{"formula": "aluminum gallium phosphide Al3GaP4", "sg": "P-43m, No. 215", "xc": "revPBE", "calculated electronic band gap [eV]": 1.71}
{"formula": "ScGaBiAlO6", "sg": "R3, No. 146", "xc": "hybrid DFT (HSE06)", "calculated electronic band gap [eV]": 4.17}